Simulation summary

Within DFT-PBEsol, Al2ScPd2 [#12] is found to have a mean bond length between the Al site and its 14 nearest neighbours of 3.066 Å.